First-principles data

| compound | space group | method | formation energy per atom [eV/atom] |
|---|---|---|---|
| Nb4Ni4Si7 | I4/mmm | DFT-r2SCAN | -0.65 |